Calculated properties

According to optB88-vdW, Ag3Sn [Pmm2] (remark: doubtful: the k-mesh, or the interpolation on it, may be too coarse) has a density of states within about 0.2 eV of the Fermi level of 0.290 states/eV per atom.

According to rev-vdW-DF2, Ba2Sr2AsSe2I [P2/m] has a formation energy of -1.81 eV/atom.

According to HSE06, CsAgAlF6 [C2] (on the lattice of RbAgAlF6) has a density of states within about 0.2 eV of the Fermi level of 0.537 states/eV per atom.

At the GGA-PBEsol level, RbCaH2F [P4/mmm] shows a static dielectric constant of 12.7.

At the r²SCAN level, Sc3GaAlN5 [R3m] shows a volume of 13.0 Å³/atom.

According to r2SCAN+D3(BJ), Br1 I2 In1 [Cm, monoclinic] has a formation energy of -0.94 eV/atom.

According to MN12-L, Be2 Se1 Te3 Zn2 [Pm, monoclinic] has a hole mass (harmonic mean over directions) of 0.360 m_e.

According to HSE06, LaSc3InN5 [Imm2] (on the lattice of YSc3InN5) has a theoretical band gap of 1.05 eV.

According to revM11, Br1 F2 I1 O2 Sn4 [Cmm2, orthorhombic] has a theoretical band gap of 7.03 eV.

At the r2SCAN+SOC level, HgMg3S4 [R3m] shows a volume of 23.4 Å³/atom.

According to HSE06, NaBeSb [P-6m2] (remark: doubtful: it includes the strain energy of another functional's geometry) has a formation energy of -0.23 eV/atom.

At the HSE06 level, intermetallic CaScCu2Pb2 [P-3m1, trigonal] (remark: without LO-TO splitting) shows a highest zone-center phonon of 212 cm-1.

According to r²SCAN, hafnium zinc aluminum carbide (Hf4ZnAlC2) [P-6m2, hexagonal] has a formation energy of -0.71 eV/atom.

According to LDA, B3 In1 Sb4 [Cm, monoclinic] has a density of states within about 0.2 eV of the Fermi level of 0.098 states/eV per atom.

According to HSE06, rubidium potassium phosphide (RbK5P2) [P3m1, trigonal] has a theoretical smallest direct gap of 0.851 eV.

According to optB86b-vdW, Ac1 K1 Pb1 Se4 Sn1 [I-4m2, tetragonal] has a volume of 30.3 Å³/atom.